According to PBEsol, indium tungsten oxide (InWO₂) (#166) has a density of 10.46 g/cm³, a mean distance to the nearest neighbour of 2.296 Å, a lattice constant a of 2.852 Å, a lattice constant c of 22.36 Å and a mean distance from the W site to its 6 nearest neighbours of 2.111 Å.
At the PBEsol level, lanthanum lithium scandium oxide (LaLi₂ScO₄) (#12) (10 GPa) shows a density of 5.005 g/cm³, a mean distance to the nearest neighbour of 2.048 Å and a mean distance from the Sc site to its 6 nearest neighbours of 2.099 Å.
According to PBE, gallium niobium germanide (GaNbGe₂) (#186) has a density of 6.486 g/cm³, a mean distance to the nearest neighbour of 2.601 Å, a lattice constant a of 4.137 Å, a lattice constant c of 10.63 Å and a mean distance from the Nb site to its 7 nearest neighbours of 2.738 Å.
At the rev-vdW-DF2 level, magnesium cadmium lead oxide (MgCdPb₂O₄) (#99) shows a density of 7.212 g/cm³, a mean distance to the nearest neighbour of 2.190 Å, a lattice constant a of 4.108 Å, a lattice constant c of 8.393 Å and a mean distance from the Pb site to its 4 nearest neighbours of 2.366 Å.
According to PBE, strontium lead ruthenium oxide (SrPbRu₂O₆) (#51) (Pmma chemical order, 33% hetero-pairs) has a density of 7.854 g/cm³, a mean distance to the nearest neighbour of 2.108 Å, a lattice constant a of 5.588 Å, a lattice constant b of 7.904 Å and a lattice constant c of 5.677 Å.
According to LDA, SiGa (Pm-3m) has a density of 5.118 g/cm³, a mean distance to the nearest neighbour of 2.742 Å, a lattice constant a of 3.166 Å and a shortest distance from Ga to another atom of 2.742 Å.
At the PBEsol level, ruthenium nitride (Ru₄N₃) (#139) shows a density of 10.25 g/cm³, a mean distance to the nearest neighbour of 2.044 Å, a lattice constant a of 4.049 Å and a mean distance from the Ru site to its first shell of neighbours of 2.141 Å.
When Nb (bc cubic, Im-3m) is measured, the density is 8.57 g/cm³ (293 K). According to PBE, hexagonal close-packed niobium metal has a density of 8.296 g/cm³, a mean distance to the nearest neighbour of 2.864 Å, a lattice constant a of 2.864 Å, a lattice constant c of 5.237 Å and a shortest distance from Nb to another atom of 2.864 Å.
In experiments on LaNi2B2C (I4/mmm), a = 3.793 Å (298 K). According to PBEsol, LaNi₂B₂C (lanthanum nickel borocarbide) (#139) has a density of 7.050 g/cm³, a mean distance to the nearest neighbour of 1.886 Å, a lattice constant a of 3.746 Å, a lattice constant c of 9.732 Å and a mean distance from the La site to its 4 nearest neighbours of 2.649 Å.
At the PBEsol level, Na₃N (trisodium nitride) (#194) shows a density of 2.137 g/cm³, a mean distance to the nearest neighbour of 2.494 Å, a lattice constant a of 4.391 Å, a lattice constant c of 7.724 Å and a mean distance from the N site to its 11 nearest neighbours of 2.717 Å.
According to PBE, SiSn (Fm-3m) (-0.75% biaxial strain in the (001) plane) has a density of 5.476 g/cm³, a mean distance to the nearest neighbour of 2.805 Å, a shortest distance from Si to its first shell of neighbours of 2.805 Å, a longest distance from Si to its first shell of neighbours of 2.828 Å and a strain normal to the (001) plane of 0.047 %.
At the PBE level, cubic CsHgCl₃ (ε_[110] = +0.75%, uniaxial) shows a density of 4.624 g/cm³, a mean distance to the nearest neighbour of 2.922 Å, a shortest distance from Hg to its first shell of neighbours of 2.695 Å, a longest distance from Hg to its first shell of neighbours of 2.707 Å and a mean transverse strain of -0.244 %.